Calculated properties

r²SCAN run on tin solute at the Σ11[11̄0](113) symmetrical tilt grain boundary in face-centered cubic rhodium, solute replacing Rh at 1.3 Å from the GB plane, coverage of 1 atom per 0.84 nm² (remark: this method missed its lab check) finished: E_seg relative to a substitutional site in bulk Rh (negative if bound) = -0.22 eV